Calculated properties

CaScHf3N5 (P63mc) by r2SCAN meta-GGA → formation energy per atom -1.89 eV per atom
cubic Sn(AsF6)2 (P213, No. 198) by r2SCAN meta-GGA → atomic volume 13.9 Å3/atom